Simulation summary

At the r2SCAN+rVV10//rev-vdW-DF2 level, an adlayer of MoCp on Si-terminated Mo3Si(110) (periodic surface cell of 1.35 square nanometres) (remark: not checked against measurements; at best metastable in rev-vdW-DF2; lies above a mixture of thinner and denser layers in rev-vdW-DF2) shows an integral formation energy per adsorbate at 3.7 nm⁻², Mo(s)/CH4(g)/H2(g) references of 5.74 eV.
According to r2SCAN, O2 as a molecular interstitial in an amorphous oxide with cation composition Ga:Zn = 1:5 (at a site beside a void where it rests at charge 0 as a triplet O2 molecule, with O bonded to Zn at 2.44 Å, and O bonded to Zn at 2.40 Å) (remark: a learned potential made the glass; not checked against measurements, and a related check on crystals missed; one site in one model) has an effective U parameter (correlation energy) of 0.05 eV.
According to transition-state theory on r2SCAN-D4//PBE0-D3(BJ), the gas-phase reaction Cd(NEtMe)2 → Cd(NHMe)(NEtMe) + C2H4 (remark: not checked against measurements; a lower saddle may have been missed) has a log10 k∞ (s⁻¹) at 200 °C of -12.5, a log10 k∞ (s⁻¹) at 300 °C of -8.0 and a log10 k∞ (s⁻¹) at 400 °C of -4.7.
At the rev-vdW-DF2 level, NH3 adsorbed on Pt(111) shows a ΔZPE of adsorption of 0.12 eV, a net atoms-in-molecules (AIM) charge of the adsorbate of 0.27 e, a work function change upon adsorption at one adsorbate per 1.29 nm² of -0.90 eV and a largest harmonic frequency of the adsorbed species of 3440 1/cm.
At the DD-RSH-CAM level, a lanthanum-on-hafnium substitution (LaHf) in orthorhombic HfO2 (hafnium dioxide) [No. 29] (remark: less sure for a partly filled d or f shell; this method missed its lab check) shows an ε(0/-1) − Ev of 1.47 eV and an Ec − ε(0/-1) of 5.63 eV.
At the LAK on r2SCAN geometries level, a Ga atom (bonded to 4 O at 1.83 to 1.96 Å) in amorphous mixed oxide of indium, gallium and zinc in the atomic proportions 1:4:1 (quenched structure 2, no defects) (remark: such values missed their lab check; a learned potential made the glass) shows a ⁷¹Ga quadrupole coupling C_Q (eQV_zz/h) of 22.8 MHz.
At the r2SCAN + Boltzmann transport with a constant mean free path level, tetragonal LaNi2Ge2 [No. 139] (r²SCAN geometry) (remark: this method missed its lab check) shows a low-field ordinary Hall constant at 295 K for a field applied along the a direction (positive if hole-like) of 2.26 ×10⁻¹⁰ m³/C, a low-field ordinary RH (295 K, H ∥ c) of -0.284 ×10⁻¹⁰ m³/C and an ordinary Hall coefficient R0 in the weak-field limit at 295 K, averaged over directions (negative for electron-like carriers) of 1.41 ×10⁻¹⁰ m³/C.
At the HSE06 on r2SCAN geometries level, an O atom (neighbours Ga at 1.89 Å (which has 4 O), Ga at 1.91 Å (4 O), Zn at 1.95 Å (4 O); 2.12 Å from the defect) at an O vacancy (charge +2; the missing O was bonded to 2 In and 1 Ga; nearest metals Ga at 2.0 Å, In at 2.4 Å, Zn at 2.8 Å, Ga at 2.8 Å and In at 2.8 Å) in low-density a-InGaZnO4 (ρ = 4.75 g/cm³) (remark: such values missed their lab check; a learned potential made the glass; includes a lasting rearrangement of the glass) shows a ¹⁷O C_Q of -5.79 MHz and an electric field gradient asymmetry parameter of 0.84.
According to HSE06, a Si atom (bonded to 1 H at 1.71 Å and 4 Si at 2.33 to 2.51 Å; bonded to the added H; 8.1 Å into the Si from the interface) at interstitial H (charge -1; 9.1 Å into the Si from the interface) in a stack of Si(001) with an overlayer of SiO2 (model 2) (remark: one small model of the interface) has a Si IAO charge (ground state) of 0.07 e.
According to PBEsol + dilute-defect thermodynamics with r2SCAN vibrations, an aluminum self-interstitial (Al_i) in hexagonal Zr4Al3 [No. 191] (Al-Zr dumbbell on the Zr site, approximately along ⟨120⟩) (remark: not checked against measurements) has a log10 of the equilibrium defect concentration per lattice site at 400 °C in the stoichiometric crystal of -27.8, a log₁₀ of the thermal-equilibrium defect concentration per lattice site at 400 °C for an 0.2 at.% Al excess of -23.8 and a log₁₀ of the thermal-equilibrium defect concentration per lattice site at 400 °C for an 0.2 at.% Zr excess of -31.7.
According to DD-r2SCAN, a defect pair of sodium in an interstitial position and a zinc substitutional (Na_i–Zn_Si) in Si (elemental silicon) (global-minimum configuration found for each charge state) has a min eig(Pij), elastic dipole tensor, q = -1, EF − E_VBM = 0 (positive for expansion) of 9.4 eV, a middle eigenvalue of the elastic dipole tensor, charge state -1, EF at the valence band maximum (positive for lattice expansion) of 9.4 eV and a largest principal value of the elastic dipole tensor in charge state -1 with the Fermi level at the VBM (positive for lattice expansion) of 10.0 eV.
According to scalar-relativistic Hartree-Fock, an isolated system of one neutral calcium atom and one neutral barium atom (lowest electronic state found, unrestricted calculation) (remark: unlike r2SCAN's) has a difference between the numbers of majority- and minority-spin electrons at 0.3 Å of 2, a difference between the numbers of majority- and minority-spin electrons at 0.35 Å of 4, a difference between the numbers of majority- and minority-spin electrons at 0.4 Å of 0.00 and a difference between the numbers of majority- and minority-spin electrons at 3.25 Å of 0.00.
At the r2SCAN ΔSCF on r2SCAN+rVV10 geometries level, an O atom (bonded to 2 O) of intact adsorbed O3 on Ir(111), with a quarter layer of O in fcc hollows (2×2) (coverage 0.98 per nm²) (remark: at best metastable, as a reacted form is lower) shows a binding energy of the O 1s photoemission line (zero at the Fermi level, calibrated using one measured line) of 532.61 eV.
According to DD-r2SCAN, a phosphorus-on-aluminum substitution (PAl) in alpha-aluminium oxide (net magnetization 1 μB (q = -1), 0 μB (q = -2)) has an ε(-1/-2) − Ev of 7.32 eV and an Ec − ε(-1/-2) of 2.83 eV.
According to r2SCAN on r2SCAN+rVV10 geometries, one HCl molecule in amorphous hydrogenated silicon carbonitride (a-SiCN:H) containing 21 at.% hydrogen (Si46N32C26H28 model) (most favorable site in one cell, center to nearest glass atom 2.45 Å before insertion, shortest contact after insertion 1.73 Å for H–N) (remark: not checked against measurements; the glass is a bond-switching model; bonds of the glass change; for the intact gas, which may also react with the glass; counted from a lower form of the glass) has a solution energy (relative to the free gas, negative if bound) of -0.27 eV.
According to r2SCAN+rVV10, a substrate-free ZrO2 film with a thickness of 8 cation layers, cut parallel to the (101) plane of the polar Pca21 crystal (uncapped clean surfaces, c-axis polar) (remark: not checked against measurements; it may have no barrier to the lower form; only metastable; the k-mesh can miss a band edge) has an IP of the P+ surface of 4.94 eV, an ionization potential of the negatively polarized surface of 6.62 eV, an Eea (positively polarised face) of 2.29 eV, a P− surface electron affinity of 3.97 eV and a calculated band-gap energy (counting any surface states) of 2.65 eV.